Simulation summary

AlW7 (space group P2/m) by EAM (force field) -> average volume per atom 16.2 A^3/atom
MgHg2SeTe2 (space group P3m1) by PET-MAD-S 1.6 (machine-learned potential) (remark: without LO-TO splitting) -> highest phonon wavenumber at q = 0 (without LO–TO splitting) 294 1/cm
ordered Ta0.5Nb0.5O2 (space group P2_1/c) by MACE-MPA-0 (machine-learned potential) -> bulk modulus 259 GPa
zincblende GaAs by GW (G₀W₀@PBE) -> calculated E_g^dir 0.618 eV [experiment: band gap 1.43 eV (zincblende)]